Computed values

Task: estimate the DFT (PBE) result for Mg₃Be (space group P6₃/mmc, no. 194) (remark: doubtful: the cell and its end members may not have kept one structure).
Answer: energy of mixing from Be and Mg in the P63/mmc structure 244.5 meV/atom

Q: What does PET-OMAD-S (machine-learned potential) give for MgBe₇ (space group P6̄m2, no. 187) (remark: doubtful: the cell and its end members may not have kept one structure)?
A: The energy of mixing from Be and Mg in the P63/mmc structure is 246.6 meV/atom.